First-principles data

V_O complex with 2 N replacing 2 neighboring O, near the a-HfO₂/a-In₂O₃ interface, a-HfO₂ side of interface 1, d = 0.0 Å / HSE (remark: one site in one model; one charge is only metastable; the defect moves or rebonds away from this site; includes a wider rearrangement of the stack; this method missed its lab check) / Fermi level above the amorphous In₂O₃ VBM at which charge states +3 and +2 have equal formation energy: 2.43 eV / Fermi level above the amorphous In₂O₃ VBM at which charge states +2 and +1 have equal formation energy: 3.03 eV / Fermi level above the amorphous In₂O₃ VBM at which charge states +2 and 0 have equal formation energy: 2.52 eV